Computed values

Q: What does HSE06 give for InAl2N3 [P-3m1]?
A: The calculated Eg (direct) is 4.234 eV.

Q: What does r2SCAN-L give for TaNbSb2 [Pmm2]?
A: The DOS within ~0.2 eV of EF is 0.252 states/eV per atom.

Task: estimate the r2SCAN result for BaZnAgSnGe [Imm2] (remark: doubtful: the cell is unstable against strain in DFT).
Answer: compression modulus 56 GPa

Q: What does PBEsol give for HfZrTi2N4 [Cmmm]?
A: The elastic Debye temperature θD is 700.4 K.

Q: What does PET-OMat-S (machine-learned potential) give for Ti6In2P [P-62m]?
A: The atomic volume is 17.8 A^3/atom.

Task: estimate the r2SCAN+rVV10 result for GeP [P-3m1].
Answer: ρ_calc 3.961 g/cc, average nearest-neighbor distance 2.342 angstrom, unit cell dimension a 3.636 angstrom and average Ge-site bond length (4 nearest neighbors) 2.368 angstrom
In the lab, GeP (tetragonal high-pressure phase (distorted NaCl), quenched, I4mm) shows a density of 4.9 g/cm³ (X-ray density).

Q: What does HSE06 give for Mg3CdGe8 [R-3m]?
A: The DOS within ~0.4 eV of EF is 0.198 states/eV per atom, the highest Gamma-point phonon wavenumber of the calculated cell is 268.7 cm^-1 and the formation energy referenced to the R-3m phases of MgGe2 and CdGe2 is 6.981 meV/atom.

Q: What does r2SCAN give for InGaV2As4 [Amm2]?
A: The ρ_calc is 4.960 g/cc, the average nearest-neighbor distance is 2.489 angstrom, the unit cell dimension a is 4.122 angstrom, the b-axis lattice constant is 8.286 angstrom, the lattice constant c is 11.49 angstrom and the mean bond length at the V site for 4-fold coordination is 2.480 angstrom.